According to r²SCAN+rVV10, HI adsorbed on bare Ge(100), with buckled dimers (p(2×2)) (coverage 0.78 per nm², reacted: split into I (on Ge) and H (on Ge), 1 I-H bond opened) has a nonlocal vdW term of the adsorption energy of -0.17 eV. At the r²SCAN+rVV10 level, ClF3 adsorbed on clean cubic TaN(100) (distorted) (coverage 0.65 per nm², reacted: split into Cl (on Ta) and 3 × F (on Ta), 3 Cl-F bonds opened) (remark: the thin slab distorts; the surface is metastable, as it has a lower form) shows a nonlocal vdW term of the adsorption energy of -0.27 eV. At the r²SCAN+rVV10 level, HF adsorbed on bare AlN(10-10) (coverage 1.08 per nm², reacted: split into F (on Al) and H (on N), 1 F-H bond opened) shows a nonlocal vdW term of the adsorption energy of -0.07 eV. According to r²SCAN+rVV10, XeF2 on p(2×2)-O/Ru(0001), 0.25 ML O in hcp hollows (coverage 0.99 per nm², reacted: split into Xe (on Ru) and 2 × F (on Ru), 2 Xe-F bonds opened) has a nonlocal vdW term of the adsorption energy of -0.40 eV.